| compound | functional | remark | density [g/cm³] |
|---|---|---|---|
| glassy SiYOxNy (Si:Y = 90:10, O:N = 52:48) | r2SCAN+rVV10 | a learned potential made the glass | 2.97 |